crystal  symmetry  method  result
Sr2Ni4SnSb3  P-4m2, tetragonal  r2SCAN  3d-projected electron count per Ni site in the occupied bands 9.0; centre of gravity of the occupied Ni 3d states with respect to the Fermi energy -1.75 eV; 5s-projected electron count per Sn site in the occupied bands 1.6; centre of gravity of the occupied Sn 5s states with respect to the Fermi energy -7.54 eV; 5p-projected electron count per Sn site in the occupied bands 3.1; centre of gravity of the occupied Sn 5p states with respect to the Fermi energy -3.17 eV
CaC6  P6_3/mmc, hexagonal  r2SCAN  2p-projected electron count per C site in the occupied bands 3.0; centre of gravity of the occupied C 2p states with respect to the Fermi energy -7.91 eV
C13H10Br2FNO  P-1, triclinic  r²SCAN+rVV10  2p-projected electron count per N site in the occupied bands 3.5; occupied N 2p band centre relative to the VBM -7.21 eV; 4p-projected electron count per Br site in the occupied bands 5.3; occupied Br 4p band centre relative to the VBM -0.98 eV; 2p-projected electron count per F site in the occupied bands 5.3; occupied F 2p band centre relative to the VBM -5.91 eV
Y3TaRu4  P4/mmm, tetragonal  r2SCAN  4d-projected electron count per Y site in the occupied bands 2.1; centre of gravity of the occupied Y 4d states with respect to the Fermi energy -1.99 eV; 5d-projected electron count per Ta site in the occupied bands 3.6; centre of gravity of the occupied Ta 5d states with respect to the Fermi energy -3.07 eV; 4d-projected electron count per Ru site in the occupied bands 7.4; centre of gravity of the occupied Ru 4d states with respect to the Fermi energy -1.95 eV
La6PtSe3S2  C2/m  r²SCAN+rVV10  5d-projected electron count per La site in the occupied bands 2.1; centre of gravity of the occupied La 5d states with respect to the Fermi energy -3.10 eV; 4f-projected electron count per La site in the occupied bands 0.2; centre of gravity of the occupied La 4f states with respect to the Fermi energy -2.69 eV; 5d-projected electron count per Pt site in the occupied bands 8.8; centre of gravity of the occupied Pt 5d states with respect to the Fermi energy -3.72 eV
Ca2LaCu6  P6/mmm  r2SCAN  5d-projected electron count per La site in the occupied bands 2.5; centre of gravity of the occupied La 5d states with respect to the Fermi energy -2.40 eV; 4f-projected electron count per La site in the occupied bands 0.2; centre of gravity of the occupied La 4f states with respect to the Fermi energy -2.01 eV; 3d-projected electron count per Cu site in the occupied bands 9.8; centre of gravity of the occupied Cu 3d states with respect to the Fermi energy -3.09 eV
Ca2Au4Ga3Al  P-4m2, tetragonal  r2SCAN  3p-projected electron count per Al site in the occupied bands 2.4; centre of gravity of the occupied Al 3p states with respect to the Fermi energy -3.36 eV
Ce2AcUO8  Pmmm, orthorhombic  r²SCAN+U  5d-projected electron count per Ce site in the occupied bands 1.3; occupied Ce 5d band centre relative to the VBM -3.83 eV; 4f-projected electron count per Ce site in the occupied bands 0.8; occupied Ce 4f band centre relative to the VBM -2.30 eV; 6d-projected electron count per Ac site in the occupied bands 1.1; occupied Ac 6d band centre relative to the VBM -3.47 eV
Sc2Ni3Ge  P63/mmc  r2SCAN  4p-projected electron count per Ge site in the occupied bands 3.4; centre of gravity of the occupied Ge 4p states with respect to the Fermi energy -3.84 eV
LaHf4N6  Cmcm, orthorhombic  r2SCAN  2p-projected electron count per N site in the occupied bands 4.1; centre of gravity of the occupied N 2p states with respect to the Fermi energy -4.62 eV
NiPtCuIn  F-43m, cubic  r2SCAN  5s-projected electron count per In site in the occupied bands 1.2; centre of gravity of the occupied In 5s states with respect to the Fermi energy -6.87 eV; 5p-projected electron count per In site in the occupied bands 2.5; centre of gravity of the occupied In 5p states with respect to the Fermi energy -4.08 eV
ZrPt2  I4/mmm, tetragonal  r2SCAN  4d-projected electron count per Zr site in the occupied bands 2.9; centre of gravity of the occupied Zr 4d states with respect to the Fermi energy -2.79 eV; 5d-projected electron count per Pt site in the occupied bands 9.0; centre of gravity of the occupied Pt 5d states with respect to the Fermi energy -2.88 eV
Sc2Pd2Ga3Ge  Cm, monoclinic  r2SCAN  3d-projected electron count per Sc site in the occupied bands 1.8; centre of gravity of the occupied Sc 3d states with respect to the Fermi energy -2.12 eV; 4d-projected electron count per Pd site in the occupied bands 9.2; centre of gravity of the occupied Pd 4d states with respect to the Fermi energy -4.00 eV; 4s-projected electron count per Ga site in the occupied bands 1.1; centre of gravity of the occupied Ga 4s states with respect to the Fermi energy -7.09 eV
HgAtF  P-1, triclinic  r²SCAN+rVV10  5d-projected electron count per Hg site in the occupied bands 9.9; occupied Hg 5d band centre relative to the VBM -6.06 eV; 6p-projected electron count per At site in the occupied bands 5.3; occupied At 6p band centre relative to the VBM -1.72 eV; 2p-projected electron count per F site in the occupied bands 5.7; occupied F 2p band centre relative to the VBM -4.00 eV
Y4W2Si3C3  C2/c, monoclinic  r2SCAN  4d-projected electron count per Y site in the occupied bands 2.1; 5d-projected electron count per W site in the occupied bands 4.8; centre of gravity of the occupied W 5d states with respect to the Fermi energy -3.36 eV; 3p-projected electron count per Si site in the occupied bands 2.9; centre of gravity of the occupied Si 3p states with respect to the Fermi energy -3.54 eV; 2p-projected electron count per C site in the occupied bands 3.2
Zr13S24  P-1, triclinic  r2SCAN  4d-projected electron count per Zr site in the occupied bands 2.7; 3p-projected electron count per S site in the occupied bands 4.6; centre of gravity of the occupied S 3p states with respect to the Fermi energy -3.83 eV